DFT results

cubic Ni2Bi (space group Fd-3m, no. 227)
functional: DFT-r2SCAN
volume: 15.4 Å³/atom